Simulation summary

At the PBE0-D3(BJ) level, the gas-phase reaction InCl2Br → InCl2 + Br (remark: not checked against measurements) shows a bond dissociation enthalpy at 298 K of 304.8 kJ/mol and a reaction entropy at 298 K and 1 bar of 132 J/(mol K).

At the PBE0-D3(BJ) level, the gas-phase reaction GeMe3(hmds) → GeMe3 + hmds (hmds: bis(trimethylsilyl)amido) (remark: not checked against measurements) shows a bond dissociation enthalpy at 298 K of 366.2 kJ/mol and a reaction entropy at 298 K and 1 bar of 226 J/(mol K).

At the CCSD(T)//PBE0-D3(BJ) level, the gas-phase reaction Hf(MeCp)H3 → Hf(MeCp)H2 + H (remark: not checked against measurements) shows a bond dissociation enthalpy at 298 K of 332.6 kJ/mol.

At the CCSD(T)//PBE0-D3(BJ) level, the gas-phase reaction InCl2(OtBu) → InCl2 + OtBu (remark: not checked against measurements) shows a bond dissociation enthalpy at 298 K of 305.6 kJ/mol.